First-principles data

Ca2Pt4ZnSb3 (P-4m2)
functional: r2SCAN
5d-projected electron count per Pt site in the occupied bands: 9.2
platinum 5d band centre (filled states only, Fermi level at zero): -3.67 eV
3d-projected electron count per Zn site in the occupied bands: 10
zinc 3d band centre (filled states only, Fermi level at zero): -7.50 eV
5s-projected electron count per Sb site in the occupied bands: 1.7
antimony 5s band centre (filled states only, Fermi level at zero): -10.41 eV

Ni6Be5B (Cmmm)
functional: r2SCAN
ε_1 at 633 nm: -4.1
imaginary permittivity ε″ at 633 nm: 15

Sc8Ni2Zn (C2/m)
functional: r2SCAN
ħω_p: 1.98 eV
√⟨v_F²⟩: 1.98 ×10⁵ m/s
ρ·λ: 27.0 ×10⁻¹⁶ Ω m²
ħω_p,min: 1.07 eV
maximum plasma energy ħω_p: 2.69 eV
ρλ along the most favorable axis: 14.6 ×10⁻¹⁶ Ω m²

Ag3OF (C2/m)
functional: r2SCAN
interband imaginary permittivity ε″ at 3 eV: 5.8
interband imaginary permittivity ε″ at 5 eV: 4.3

MoRh2Pt4 (C2/m)
functional: r2SCAN
elastic stiffness constant C11: 418 GPa
elastic stiffness constant C12: 227 GPa
elastic stiffness constant C13: 187 GPa
elastic stiffness constant C22: 407 GPa
elastic stiffness constant C23: 219 GPa
elastic stiffness constant C33: 427 GPa

Ca4PdN2 (Cmcm)
functional: r2SCAN
elastic stiffness constant C44: 38.3 GPa
elastic stiffness constant C55: 30.7 GPa
elastic stiffness constant C66: 35.1 GPa

PbMnCl6 (C2/c)
functional: r²SCAN+U+rVV10
formation energy: -1.13 eV/atom

Er2Ni12As7 (P-6)
functional: r2SCAN
mean atoms-in-molecules (AIM) basin volume for Er: 14.7 Å^3
mean atoms-in-molecules (AIM) basin volume for Ni: 11.5 Å^3
mean atoms-in-molecules (AIM) basin volume for As: 16.4 Å^3